- HfPtS₄ (space group P3m1), using the HfSnS₄ cell parameters: LDA+SOC (remark: doubtful) hole effective mass m_h* harmonically averaged over directions 1.589 mₑ
- ordered Cd₀.₂₅Zn₀.₇₅S (space group P-43m): GGA-PBEsol hole effective mass m_h* harmonically averaged over directions 0.355 mₑ, Hill shear modulus 28.95 GPa, isotropic Young's modulus in the Voigt–Reuss–Hill (VRH) scheme 76.83 GPa, elastic stiffness constant C11 98.12 GPa, elastic stiffness constant C12 62.02 GPa
- ordered Mg₀.₅Zn₀.₅ZrO₃ (space group Cm): rSCAN (remark: doubtful) hole effective mass m_h* harmonically averaged over directions 4.636 mₑ
- Sn₂HfGeAs₄ (space group Cm): GGA-PBE (remark: doubtful: the gap is so narrow that the bands may be inverted) hole effective mass m_h* harmonically averaged over directions 0.659 mₑ
- ordered Ga₀.₈In₀.₂N (space group R-3m): PBE+D3 (remark: doubtful) hole effective mass m_h* harmonically averaged over directions 0.620 mₑ
- La₂YAl₃O₉ (space group P-3m1): r²SCAN hole effective mass m_h* harmonically averaged over directions 0.861 mₑ
- ordered Ge₁.₅Si₁.₅N₄ (space group R3): PBE+D3 (remark: doubtful) hole effective mass m_h* harmonically averaged over directions 1.492 mₑ
- VNbO₅ (space group Pm), under biaxial strain of +0.8% in the (001) plane: GGA-PBEsol hole effective mass m_h* harmonically averaged over directions 2.045 mₑ, energy relative to the unstrained structure 1.050 meV atom⁻¹, average in-plane stress (σ_xx + σ_yy)/2 (tensile > 0) 1.984 GPa
- ordered BiSbS₁.₅Se₁.₅ (space group R3m), ε_[1-100] = +1%, uniaxial: PBE+D3(BJ) hole effective mass m_h* harmonically averaged over directions 0.373 mₑ, energy relative to the unstrained structure 0.516 meV atom⁻¹, σ (uniaxial, tension positive) 0.655 GPa
- calcite-type InBO₃: MS2 hole effective mass m_h* harmonically averaged over directions 1.540 mₑ
- YAl2N3 (space group Cmc21), +1% uniaxial strain along [010]: GGA-PBEsol hole effective mass m_h* harmonically averaged over directions 1.333 mₑ, energy relative to the unstrained structure 0.625 meV atom⁻¹, σ (uniaxial, tension positive) 1.682 GPa
- ordered Cd₀.₇₅Zn₀.₂₅Br₂, two-dimensional structure: AM05 hole effective mass m_h* harmonically averaged over directions 0.862 mₑ